First-principles data

## ordered Hf0.5Zr0.5O2 [Pc, No. 7], V_{O}–Y_{Zr} complex, polar orthorhombic phase, Hf and Zr in alternate (001) planes, charge 0, spin 1/2, on the O site with 1 Hf and 2 Zr at a mean 2.11 Å, about C1 symmetry, nucleus: Y with 7 O at 2.20 to 3.00 Å, part of the defect, 3.82 Å from the atom with the most spin
DD-PBE0 on HSE06 geometries results
remark: the isotropic part lacks core polarization
isotropic ⁸⁹Y hyperfine coupling a: -71.1 MHz
axial ⁸⁹Y hyperfine coupling b (A∥ = a + 2b): -6.14 MHz

## aqueous-phase oxidation of the Si-Si bond of SiH3-SiH3 (Si cluster model) by Br2, concerted oxidation with 3 additional explicit waters, etchant concentration 1 mol L⁻¹
ωB97M-V/C-PCM//B3LYP-D4 results
remark: this method missed its lab check; the change with temperature is unreliable
log10 of the Eyring rate per bond in s⁻¹ (80 °C, 1 mol/L of etchant): -1.7